Simulation summary

| formula | case | theory | remark | removal energy (at the easiest site found, with any ligands taken from the surface) [eV] |
|---|---|---|---|---|
| Ru(10-10) slab, initially bare, with I surface coverage of 8.7 atoms per square nanometre | removal of one surface atom as RuI3(g), 0.92 nm² surface cell | rev-vdW-DF2//r2SCAN+rVV10 | not checked against measurements; an upper bound; its electronic state is in doubt; r2SCAN+rVV10's magnetism here may be an artefact | 6.33 |